DFT results

Crystal & Case & Method & Remark & Result \\
\hline
amorphous Si$_{3}$N$_{4}$ surface with 4.3 NH$_{2}$ nm⁻² and 4.3 NH nm⁻² & reaction N-H* + SiHCl3 → N-SiCl3* + H2, lateral cell area 1.16 nm², under 10 Pa of gas & transition-state theory on r²SCAN+rVV10 & this method missed its lab check on sticking probabilities; includes a surface proton's move; its edge-sharing tetrahedra may be unusually reactive; one patch of a glass that a learned potential made; other bonds change too; the slab has a lower form; with estimated vibrations & log10 A (s⁻¹), reaction from the adsorbed state, 250 °C 12.8; common logarithm of the forward reaction rate coefficient (per second, from the adsorbed state) at 250 °C 4.2 \\
a-SiO$_{2}$ (4.1 OH/nm²) & reaction O-[C3H9Si]* + Si2Cl6 → O-Si(SiCl3)Cl2* + [C3H9Si]Cl at a full inhibitor layer of (dimethylamino)trimethylsilane (bound by SiMe3(NMe2) + H* → SiC3H9* + C2H7N; 2.8 per nm²), less one molecule per cell,, lateral cell area 1.45 nm², under 10 Pa of gas & transition-state theory on r²SCAN+rVV10 & not checked against measurements; a higher saddle may lie on the way; one patch of a glass that a learned potential made; the slab has a lower form; with estimated vibrations & log10 A (s⁻¹), reaction from the adsorbed state, 400 °C 11.7; common logarithm of the forward reaction rate coefficient (per second, from the adsorbed state) at 400 °C -6.7 \\
bare Ru(0001) & reaction [C2H2N3]H* + Hf(NMe2)4 → [C2H2N3]Hf(NMe2)3* + HNMe2 (Hf(NMe2)4 = tetrakis(dimethylamido)hafnium) at a full inhibitor layer of 1,2,4-triazole (bound by triazole → C2H3N3*; 3.8 per nm²), less one molecule per cell,, 1.57 nm² cell, gas at 10 Pa & transition-state theory on r²SCAN+rVV10 & not checked against measurements; from a constrained structure, not a true saddle; the top may be a constrained point on the way into the layer; with estimated vibrations & log10 A (s⁻¹), reaction from the adsorbed state, 250 °C 9.0; common logarithm of the forward reaction rate coefficient (per second, from the adsorbed state) at 250 °C 9.8; log10(k_−1/s⁻¹) for the reverse step at 250 °C 4.2; log10 of the reactive uptake coefficient at 250 °C -0.4 \\
TiN(111) capped by 1 ML O in the next-layer N positions, with one in three O bearing H & reaction O-[C5H13O2Si]* + Hf(NMe2)4 → O-Hf(NMe2)3* + [C5H13O2Si]NMe2 (Hf(NMe2)4 = tetrakis(dimethylamido)hafnium) at a full inhibitor layer of trimethoxy(propyl)silane (bound by Si(nPr)(OMe)3 + H* → SiC5H13O2* + CH4O; 1.8 per nm²), lateral cell area 1.62 nm², under 10 Pa of gas & transition-state theory on r²SCAN+rVV10 & not checked against measurements; from a constrained structure, not a true saddle; other bonds change too; with estimated vibrations & log10 A (s⁻¹), reaction from the adsorbed state, 250 °C 9.9; common logarithm of the forward reaction rate coefficient (per second, from the adsorbed state) at 250 °C -34.1 \\
bare Mo(110) & reaction MoO2Cl2 → MoO2Cl* + Cl* at a full inhibitor layer of methanethiol (bound by MeSH → CH3S* + ½ H2; 7.8 per nm²), less one molecule per cell,, 1.54 nm² cell, gas at 10 Pa & transition-state theory on r²SCAN+rVV10 & not checked against measurements; with estimated vibrations & log10 A (s⁻¹), reaction from the adsorbed state, 400 °C 13.2; common logarithm of the forward reaction rate coefficient (per second, from the adsorbed state) at 400 °C -1.8 \\
a-Al$_{2}$O$_{3}$ (7.2 OH/nm²) & reaction O-H* + MoO2Br2 → O-MoO2Br* + HBr at a full inhibitor layer of aniline (bound by aniline + OH* → C6H6N* + H2O; 4.5 per nm²), less one molecule per cell,, lateral cell area 1.11 nm², under 10 Pa of gas & transition-state theory on r²SCAN+rVV10 & not checked against measurements; from a constrained structure, not a true saddle; one patch of a glass that a learned potential made; the products lie above the transition state; the slab has a lower form; with estimated vibrations & log10 A (s⁻¹), reaction from the adsorbed state, 400 °C 13.3; common logarithm of the forward reaction rate coefficient (per second, from the adsorbed state) at 400 °C 4.2 \\
clean (111) facet of Cu & reaction AlEt3 → AlEt2* + Et* (AlEt3 = triethylaluminium), lateral cell area 0.88 nm², under 10 Pa of gas & transition-state theory on r²SCAN+rVV10 & this method missed its lab check on sticking probabilities; crowded by its periodic images & log10 A (s⁻¹), reaction from the adsorbed state, 250 °C 12.5; common logarithm of the forward reaction rate coefficient (per second, from the adsorbed state) at 250 °C 11.2 \\
clean (110) facet of W & reaction [C5H4N]* + HfCp(NMe2)3 → NMe2* + [C5H4N]Hf(C5H5)(NMe2)2* (HfCp(NMe2)3 = (cyclopentadienyl)tris(dimethylamido)hafnium) at a full inhibitor layer of pyridine (bound by pyridine → C5H4N* + ½ H2; 4.7 per nm²), lateral cell area 1.48 nm², under 10 Pa of gas & transition-state theory on r²SCAN+rVV10 & not checked against measurements; from a constrained structure, not a true saddle; with estimated vibrations & log10 A (s⁻¹), reaction from the adsorbed state, 250 °C 8.2; common logarithm of the forward reaction rate coefficient (per second, from the adsorbed state) at 250 °C -47.4 \\
a-HfO$_{2}$ (6.7 OH/nm²) & reaction APTES → C9H22NO3Si* + H* (by N-H scission; APTES = (3-aminopropyl)triethoxysilane), lateral cell area 1.19 nm², under 10 Pa of gas & transition-state theory on r²SCAN+rVV10 & this method missed its lab check on sticking probabilities; a higher saddle may lie on the way; an unconfirmed saddle; one patch of a glass that a learned potential made; with estimated vibrations & log10 A (s⁻¹), reaction from the adsorbed state, 250 °C 10.7; common logarithm of the forward reaction rate coefficient (per second, from the adsorbed state) at 250 °C -1.1 \\